DFT (LDA) run on rhombohedral RuBiF6 in #148 (remark: doubtful: it includes the strain energy of another functional's geometry) finished: ΔEf = -2.11 eV per atom
DFT-PBEsol run on ZnHg5S2Te4 in P3m1 finished: ΔEf = -0.16 eV per atom
DFT-PBEsol run on tetragonal Cu2NiCo3 in #99, biaxially strained by -0.5% in the (001) plane finished: a-axis lattice constant = 2.446 Å, lattice parameter c = 10.69 Å, mass density = 9.412 g/cc, mean nearest-neighbour distance = 2.430 Å, shortest Cu–neighbor distance in the first coordination shell = 2.446 Å, longest Cu–neighbour distance in the first coordination sphere = 2.539 Å
SOGGA run on tetragonal In2AuSc3 in #123 finished: near-Fermi-level density of states (DOS, window half-width ≈ 0.2 eV) = 0.907 states/eV per atom
DFT-PBEsol run on monoclinic Al16RhCuRu6 in #12, (001) in-plane biaxial strain of +3%, no out-of-plane cell relaxation finished: near-Fermi-level density of states (DOS, window half-width ≈ 0.4 eV) = 0.295 states/eV per atom, strain energy = 26.31 meV/atom, average of the two in-plane principal stresses (tension taken as positive) = 9.640 GPa
DD-r2SCANH run on Ca6W2N6O in R-3, at 9 GPa finished: calculated min. direct gap = 2.675 eV, optical transition energy (median) = 6.729 eV
DFT-PBEsol run on tetragonal ScAgSe2 in #84 finished: C44 = -0.49 GPa
PET-MAD-S 1.6 (machine-learned potential) run on tetragonal LaNaRb2F6 in #87 finished: ΔEf = -3.54 eV per atom
WC run on tetragonal SnIn2S in #122, biaxially strained by +4.5% in the (001) plane finished: volume per atom = 32.0 Å³ per atom
WC run on alpha-PbO2-type magnesium hydride finished: reciprocal of the direction-averaged inverse hole effective mass = 1.099 m0
MACE-MPA-0+D3(BJ) (machine-learned potential) run on Sr3HfGeO7 in I4mm finished: lowest ω_opt(Γ) (< 0 if imaginary) = 68.41 cm^-1
HISS+SOC run on tetragonal Sn2HgLu in #129, constrained to the LuGaSn2 lattice (remark: doubtful) finished: near-Fermi-level density of states (DOS, window half-width ≈ 0.2 eV) = 0.350 states/eV per atom